Compound, Symmetry, System, Theory, Remark, Result, experiment
MgHf₂Ni₉, "P4/mmm, No. 123", +2.4% biaxial strain in the (001) plane, r2SCAN meta-GGA, doubtful, strain energy E_s 10.20 meV/atom, -
RuNi₂Al₃, "P3̄m1, No. 164", -, MACE-MPA-0 (machine-learned potential), -, bulk modulus K 177 GPa, -
scheelite-type calcium molybdenum oxide, "I4₁/a, No. 88", +0.8% biaxial strain in the (100) plane, r2SCAN meta-GGA, -, hole conductivity effective mass (directional harmonic mean) 2.155 mₑ; strain energy E_s 0.536 meV/atom; avg. in-plane stress (+ = tension) 1.076 GPa, -
Ca2CdSeO6, Fm-3m, -, SCAN, -, average volume per atom 12.2 A^3/atom, -
HfCuSiAs, "P4/nmm, No. 129", -, DFT (PBEsol), -, N(E) within ~0.2 eV of E_F 0.177 states/eV per atom, -
Rb₂Cu₂STe, "Amm2, No. 38", "+3% uniaxial strain along [010], other dimensions held", DFT (PBEsol), -, calculated VBM–CBM gap 1.28 eV, -
Pb₃STeSe, "C2/m, No. 12", -1.2% biaxial strain in the (100) plane, r2SCAN meta-GGA, -, hole conductivity effective mass (directional harmonic mean) 0.139 mₑ; strain energy E_s 1.826 meV/atom; avg. in-plane stress (+ = tension) -0.816 GPa, -
CaMgCo₄, "F4̄3m, No. 216", -0.75% uniaxial strain along [001], r²SCAN+rVV10, -, N(E) within ~0.2 eV of E_F 0.768 states/eV per atom; spin polarization around the Fermi energy -71.98 %; largest on-site spin moment 1.707 μ_B, -
ordered AlP₀.₂Sb₀.₈, "R3m, No. 160", "+1.5% biaxial strain in the (0001) plane, other dimensions held", OFR2, -, effective mass of electrons 0.14 mₑ, -
alpha-B, R-3m, "+2.4% biaxial strain in the (11-20) plane, other dimensions held", DFT-LDA, -, calculated VBM–CBM gap 1.44 eV, "B (β-rhombohedral, R-3m): band gap = 1.56 eV (from band scheme based on experiment)"
C₇H₅NO₅, "P1̄, No. 2", "+1.5% biaxial strain in the (001) plane, other dimensions held", HSE06+D3, -, avg. NN distance r_NN 1.151 angstrom; shortest bond length from H to its first coordination sphere 0.985 angstrom; maximum first-shell bond length around hydrogen 1.082 angstrom, -
AuZnAs, "F4̄3m, No. 216", -, DFT (PBEsol), -, N(E) within ~0.4 eV of E_F 0.320 states/eV per atom, -